DFT results

According to transition-state theory on r²SCAN+rVV10, the reaction MoCl5 → MoCl4* + Cl* at a full inhibitor layer of trimethoxy(propyl)silane (bound by Si(nPr)(OMe)3 → SiC5H13O2* + CH2O* + ½ H2; 2.0 per nm²), less one molecule per cell, on clean (110) surface of molybdenum (1.54 nm² surface unit cell, gas-phase pressure of 10 Pa) (remark: not checked against measurements; the product can fall back, so it assumes a further step that takes 1 s; with estimated vibrations) has a log10 of the net rate per site in s⁻¹, ignoring competing reactions (250 °C) of -0.6, a log10 of the net rate per site in s⁻¹, ignoring competing reactions (400 °C) of -0.4 and a log10 of the net rate per site in s⁻¹, ignoring competing reactions (550 °C) of -0.4. At the transition-state theory on HSE06-D3(BJ)//r²SCAN+rVV10 level, the reaction PCl3 → PCl2* + Cl* (opening one of the surface's Si-O bonds) on dried amorphous SiO2 with 1.4 × 10¹⁴ free OH/cm² and strained, exposed surface Si (1.45 nm² surface unit cell, gas-phase pressure of 10 Pa) (remark: r2SCAN+rVV10 missed its lab check on sticking probabilities; one patch of a glass that a learned potential made; the product can fall back, so it assumes a further step that takes 1 s; the slab has a lower form) shows a log10 of the net rate per site in s⁻¹, ignoring competing reactions (150 °C) of 1.6, a log10 of the net rate per site in s⁻¹, ignoring competing reactions (250 °C) of 1.2, a log10 of the net rate per site in s⁻¹, ignoring competing reactions (350 °C) of 0.5 and a log10 of the net rate per site in s⁻¹, ignoring competing reactions (450 °C) of -1.3. At the transition-state theory on rev-vdW-DF2//r²SCAN+rVV10 level, the reaction BuPO3H2 → O2P(OH)Bu* + H* (by O-H scission; BuPO3H2 = butylphosphonic acid) on bare Cu(111) (1.48 nm² cell, gas at 10 Pa) (remark: this method missed its lab check on sticking probabilities; assumes that the H is carried off) shows a log10 of the net rate per site in s⁻¹, ignoring competing reactions (150 °C) of 3.9, a log10 of the net rate per site in s⁻¹, ignoring competing reactions (250 °C) of 3.0, a log10 of the net rate per site in s⁻¹, ignoring competing reactions (350 °C) of 2.4 and a log10 of the net rate per site in s⁻¹, ignoring competing reactions (450 °C) of 1.9. According to transition-state theory on rev-vdW-DF2//r²SCAN+rVV10, the reaction O-[C3H9Si]* + MoO2Cl2 → O-MoOCl2(O[C3H9Si])* at a full inhibitor layer of chlorotrimethylsilane (bound by SiMe3Cl + H* → SiC3H9* + HCl; 2.7 per nm²) on amorphous Al2O3 with 7.2 OH per nm² (1.11 nm² cell, gas at 10 Pa) (remark: not checked against measurements; one patch of a glass that a learned potential made; the product can fall back, so it assumes a further step that takes 1 s; the slab has a lower form; with estimated vibrations) has a log10 of the net rate per site in s⁻¹, ignoring competing reactions (250 °C) of -11.4, a log10 of the net rate per site in s⁻¹, ignoring competing reactions (400 °C) of -12.0 and a log10 of the net rate per site in s⁻¹, ignoring competing reactions (550 °C) of -12.4. At the transition-state theory on r²SCAN+rVV10 level, the reaction [C5H7O2]* + Hf(OtBu)4 → OtBu* + [C5H7O2]Hf(OtBu)3* (Hf(OtBu)4 = tetrakis(tert-butoxo)hafnium) at a full inhibitor layer of acetylacetone (enol) (bound by Hacac → C5H7O2* + ½ H2; 2.7 per nm²) on clean (110) surface of tungsten (1.48 nm² surface unit cell, gas-phase pressure of 10 Pa) (remark: not checked against measurements; from a constrained structure, not a true saddle; the final products' energy is unknown; with estimated vibrations) shows a log10 of the net rate per site in s⁻¹, ignoring competing reactions (150 °C) of -61.4, a log10 of the net rate per site in s⁻¹, ignoring competing reactions (250 °C) of -51.1 and a log10 of the net rate per site in s⁻¹, ignoring competing reactions (350 °C) of -44.1. According to transition-state theory on ωB97M-V//r²SCAN+rVV10, the reaction [CHO2]* + HfCl4 → Cl* + [CHO2]HfCl3 at a full inhibitor layer of HCOOH (bound by HCOOH + NH2* → CHO2* + NH3; 4.3 per nm²) on a-Si3N4 with 4.3 NH2/nm² and 4.3 NH/nm² (1.16 nm² surface unit cell, gas-phase pressure of 10 Pa) (remark: not checked against measurements; its edge-sharing tetrahedra may be unusually reactive; one patch of a glass that a learned potential made; the slab has a lower form; with estimated vibrations) has a log10 of the net rate per site in s⁻¹, ignoring competing reactions (150 °C) of -14.1, a log10 of the net rate per site in s⁻¹, ignoring competing reactions (250 °C) of -9.2 and a log10 of the net rate per site in s⁻¹, ignoring competing reactions (350 °C) of -5.8. According to transition-state theory on optB88-vdW//r²SCAN+rVV10, the reaction Ru(chd)(CO)3 → Ru(chd)(CO)2* + CO* (Ru(chd)(CO)3 = tricarbonyl(1,3-cyclohexadiene)ruthenium) at a full inhibitor layer of butylphosphonic acid (bound by BuPO3H2 → PC4H10O3* + ½ H2; 5.6 per nm²) on bare TiN(100) (1.78 nm² cell, gas at 10 Pa) (remark: not checked against measurements; a surface atom is drawn up, over an unknown barrier; from a constrained structure, not a true saddle; its electronic state is in doubt; the final products' energy is unknown; with estimated vibrations) has a log10 of the net rate per site in s⁻¹, ignoring competing reactions (150 °C) of -101.8, a log10 of the net rate per site in s⁻¹, ignoring competing reactions (250 °C) of -82.9 and a log10 of the net rate per site in s⁻¹, ignoring competing reactions (350 °C) of -70.0. According to transition-state theory on rev-vdW-DF2//r²SCAN+rVV10, the reaction O-H* + SiMe3(NMe2) → O-SiMe3* + HNMe2 (SiMe3(NMe2) = (dimethylamino)trimethylsilane) on amorphous HfO2 with 6.7 OH per nm² (1.19 nm² cell, gas at 10 Pa) (remark: this method missed its lab check on sticking probabilities; one patch of a glass that a learned potential made; other bonds change too) has a log10 of the net rate per site in s⁻¹, ignoring competing reactions (150 °C) of -1.4, a log10 of the net rate per site in s⁻¹, ignoring competing reactions (250 °C) of -1.8, a log10 of the net rate per site in s⁻¹, ignoring competing reactions (350 °C) of -2.0 and a log10 of the net rate per site in s⁻¹, ignoring competing reactions (450 °C) of -2.2. According to transition-state theory on r²SCAN+rVV10, the reaction Ru(EtCp)2 → C14H17Ru* + H* (by C-H scission; Ru(EtCp)2 = bis(ethylcyclopentadienyl)ruthenium) at a full inhibitor layer of 1,3-dimethylimidazol-2-ylidene (bound by IMe → C5H7N2* + ½ H2; 3.8 per nm²), less one molecule per cell, on clean (0001) surface of ruthenium (1.57 nm² surface unit cell, gas-phase pressure of 10 Pa) (remark: not checked against measurements; assumes that the H is carried off; with estimated vibrations) has a log10 of the net rate per site in s⁻¹, ignoring competing reactions (150 °C) of 1.4, a log10 of the net rate per site in s⁻¹, ignoring competing reactions (250 °C) of 0.8 and a log10 of the net rate per site in s⁻¹, ignoring competing reactions (350 °C) of 0.5.